Calculated properties

[LDA] tetragonal Na2TaNbO6 (P4/mmm): lattice parameter a = 3.915 angstrom, length of lattice vector c = 7.830 angstrom, theoretical density = 5.755 g/cm^3, average distance from each atom to its closest neighbor = 2.117 angstrom, minimum first-shell coordination distance d_min of O = 1.956 angstrom, longest O–X distance (X = first-shell neighbor) = 1.959 angstrom
[PBE] Mg2SnBr6, sheet, +3% biaxial strain in its plane: average distance from each atom to its closest neighbor = 2.755 angstrom, vertical distance between the top and bottom atoms = 3.118 angstrom, minimum first-shell coordination distance d_min of Br = 2.699 angstrom, longest Br–X distance (X = first-shell neighbor) = 3.062 angstrom